Q: What does r²SCAN give for the La2HfRuO6 (112) surface (space group #14)?
A: The surface energy γ is 1.46 J/m².